Relaxed structures from a DFT study of O on As's site next to a vacancy of Al in AlAs (F-43m)

They can include metastable forms, forms that only their symmetry keeps from distorting, and reference structures, such as a clean host or a free molecule. Many lattices were held, and may come from another functional. Learned potentials proposed many of the starting structures, and made any amorphous part.

A supercell with the defect (31 Al, 31 As and 1 O atoms, charge -2), relaxed in r2SCAN:
63
Lattice="0 0 11.3573 0 11.3574 0 -11.3574 0 0" pbc="T T T"
Al -8.561 2.782 0.042
Al -5.655 5.676 0.003
Al -8.517 8.538 0
Al -5.637 0.019 0.059
Al -11.277 0.076 0.067
Al -2.743 2.916 0.083
Al -0.045 5.622 0.058
Al -2.814 8.553 0.062
As -7.099 4.268 1.41
As -9.928 7.105 1.415
As -4.233 7.09 1.446
As -7.101 9.959 1.441
As -4.142 1.427 1.522
As -10.054 1.562 1.505
As -1.262 4.141 1.538
As -1.407 10.055 1.525
Al -8.599 0.097 2.745
Al -5.67 2.844 2.834
Al -2.743 5.596 2.763
Al -5.655 8.539 2.83
Al 0 8.521 2.841
Al -8.561 5.637 2.896
Al -2.672 0.166 3.166
As -10.053 4.174 4.117
As -7.13 1.437 4.242
As -10.047 10.065 4.238
As -4.142 4.156 4.251
As -7.084 7.119 4.258
As -1.415 7.075 4.257
As -4.235 9.966 4.286
O -1.771 1.068 4.611
Al -0.324 0.166 5.513
Al -2.672 2.513 5.513
Al -8.598 2.934 5.581
Al -11.277 5.611 5.602
Al -5.717 0.01 5.669
Al -5.637 5.62 5.659
Al -2.84 8.486 5.678
Al -8.58 8.567 5.651
As -10.047 1.442 6.971
As -1.407 4.154 6.981
As -4.235 1.393 7.07
As -7.101 4.237 7.077
As -9.958 7.105 7.08
As -4.257 7.07 7.102
As -7.127 9.942 7.094
As -1.449 9.963 7.073
Al -8.58 0.028 8.469
Al -2.84 0.001 8.549
Al -5.655 2.849 8.497
Al 0 2.838 8.516
Al -2.814 5.617 8.483
Al -8.518 5.679 8.498
Al -5.684 8.516 8.52
Al 0 8.536 8.5
As -7.084 1.421 9.917
As -4.233 4.232 9.946
As -9.928 4.264 9.931
As -7.097 7.097 9.939
As -1.408 7.103 9.933
As -9.958 9.956 9.93
As -1.415 1.422 9.961
As -4.257 9.934 9.966

A supercell with the defect (31 Al, 31 As and 1 O atoms, charge -2), relaxed in HSE06:
63
Lattice="0 0 11.3573 0 11.3574 0 -11.3574 0 0" pbc="T T T"
Al -8.56 2.781 0.041
Al -5.655 5.676 0.002
Al -8.517 8.539 -0.001
Al -5.636 0.02 0.06
Al -11.274 0.079 0.069
Al -2.739 2.919 0.085
Al -0.045 5.622 0.057
Al -2.813 8.554 0.064
As -7.099 4.269 1.41
As -9.927 7.105 1.415
As -4.232 7.089 1.447
As -7.101 9.96 1.441
As -4.14 1.429 1.522
As -10.061 1.574 1.511
As -1.249 4.133 1.545
As -1.406 10.057 1.526
Al -8.6 0.1 2.741
Al -5.67 2.844 2.834
Al -2.74 5.594 2.759
Al -5.655 8.538 2.83
Al 0 8.521 2.841
Al -8.56 5.637 2.897
Al -2.674 0.164 3.168
As -10.061 4.168 4.105
As -7.132 1.437 4.241
As -10.048 10.068 4.237
As -4.14 4.156 4.25
As -7.085 7.119 4.259
As -1.415 7.074 4.256
As -4.237 9.965 4.287
O -1.774 1.069 4.609
Al -0.328 0.167 5.512
Al -2.674 2.511 5.515
Al -8.6 2.937 5.579
Al -11.274 5.61 5.6
Al -8.582 8.569 5.65
Al -5.719 0.009 5.669
Al -5.636 5.619 5.658
Al -2.84 8.485 5.678
As -10.048 1.442 6.968
As -1.406 4.153 6.979
As -4.237 1.391 7.071
As -7.101 4.237 7.076
As -9.958 7.105 7.079
As -4.257 7.068 7.103
As -7.128 9.941 7.095
As -1.45 9.963 7.073
Al -8.582 0.029 8.467
Al -5.655 2.849 8.498
Al 0 2.838 8.516
Al -2.812 5.615 8.483
Al -8.517 5.679 8.497
Al -5.684 8.515 8.521
Al 0.001 8.536 8.5
Al -2.84 0 8.551
As -7.085 1.419 9.917
As -4.232 4.232 9.946
As -9.927 4.264 9.931
As -7.098 7.097 9.939
As -1.408 7.103 9.934
As -9.958 9.957 9.931
As -1.415 1.422 9.962
As -4.258 9.933 9.968

A supercell with the defect (31 Al, 31 As and 1 O atoms, charge -2), relaxed in PBEsol:
63
Lattice="0 0 11.3573 0 11.3574 0 -11.3574 0 0" pbc="T T T"
Al -8.564 2.778 0.047
Al -5.651 5.677 0.001
Al -5.633 0.022 0.061
Al -11.27 0.086 0.07
Al -2.721 2.925 0.102
Al -0.04 5.607 0.071
Al -2.809 8.553 0.068
As -7.101 4.271 1.408
As -9.924 7.103 1.416
As -7.108 9.968 1.443
As -4.134 1.429 1.522
As -10.103 1.617 1.532
As -4.222 7.079 1.452
As -1.403 10.062 1.523
As -1.189 4.087 1.592
Al -8.618 0.117 2.728
Al -5.67 2.846 2.833
Al -2.721 5.577 2.754
Al -5.655 8.537 2.825
Al -0.001 8.519 2.84
Al -8.564 5.632 2.901
Al -2.668 0.168 3.167
As -10.103 4.147 4.062
As -7.143 1.443 4.236
As -10.05 10.077 4.232
As -4.134 4.157 4.25
As -7.087 7.118 4.259
As -1.417 7.073 4.256
As -4.238 9.968 4.283
O -1.765 1.073 4.606
Al -0.327 0.166 5.513
Al -2.669 2.512 5.511
Al -8.618 2.95 5.561
Al -11.27 5.609 5.593
Al -8.585 8.574 5.645
Al -5.724 0.016 5.663
Al -5.633 5.618 5.657
Al -2.843 8.485 5.678
As -10.05 1.447 6.959
As -1.404 4.155 6.974
As -4.238 1.396 7.069
As -7.109 4.236 7.068
As -9.958 7.105 7.076
As -4.257 7.066 7.108
As -7.129 9.944 7.092
As -1.45 9.961 7.075
Al -8.585 0.033 8.462
Al -0.001 2.838 8.517
Al -5.656 2.854 8.498
Al -2.808 5.611 8.484
Al -8.516 5.68 8.495
Al -5.686 8.517 8.519
Al -0.003 8.531 8.505
Al -2.843 0.001 8.551
As -7.087 1.42 9.918
As -9.924 4.263 9.932
As -7.097 7.097 9.939
As -1.404 7.091 9.946
As -9.958 9.96 9.931
As -1.416 1.423 9.963
As -4.222 4.227 9.956
As -4.257 9.929 9.97
Al -8.516 8.541 11.356

A supercell with the defect (31 Al, 31 As and 1 O atoms, charge -2), relaxed in RPBE:
63
Lattice="0 0 11.3573 0 11.3574 0 -11.3574 0 0" pbc="T T T"
Al -5.654 5.676 0.002
Al -8.517 8.539 -0.001
Al -5.633 0.024 0.059
Al -11.267 0.088 0.07
Al -8.57 2.772 0.052
Al -2.72 2.929 0.101
Al -0.047 5.6 0.078
Al -2.809 8.552 0.066
As -7.106 4.27 1.409
As -9.925 7.1 1.416
As -7.108 9.968 1.441
As -4.136 1.431 1.517
As -10.111 1.618 1.545
As -4.224 7.079 1.451
As -1.403 10.06 1.518
As -1.188 4.074 1.604
Al -8.616 0.117 2.727
Al -2.72 5.577 2.75
Al -5.672 2.846 2.832
Al -5.657 8.537 2.826
Al 0 8.52 2.839
Al -8.57 5.626 2.907
Al -2.668 0.169 3.154
As -10.111 4.134 4.061
As -7.141 1.441 4.237
As -4.136 4.161 4.248
As -10.044 10.074 4.232
As -7.09 7.115 4.259
As -1.416 7.073 4.255
As -4.236 9.968 4.28
O -1.75 1.091 4.588
Al -0.315 0.169 5.509
Al -2.669 2.525 5.509
Al -8.616 2.951 5.562
Al -11.267 5.608 5.591
Al -8.584 8.573 5.646
Al -5.721 0.016 5.662
Al -5.633 5.62 5.655
Al -2.841 8.487 5.676
As -10.044 1.446 6.963
As -1.404 4.161 6.976
As -4.236 1.399 7.068
As -7.108 4.238 7.068
As -9.958 7.104 7.076
As -4.256 7.068 7.106
As -7.127 9.944 7.092
As -1.444 9.963 7.073
Al -8.584 0.033 8.463
Al -2.841 0.002 8.548
Al 0 2.839 8.516
Al -5.658 2.853 8.499
Al -2.81 5.612 8.484
Al -8.517 5.68 8.497
Al -5.684 8.518 8.518
Al -0.005 8.528 8.508
As -7.09 1.42 9.921
As -9.925 4.262 9.936
As -7.097 7.097 9.939
As -1.406 7.086 9.949
As -9.958 9.959 9.932
As -1.416 1.424 9.963
As -4.224 4.228 9.957
As -4.256 9.93 9.968
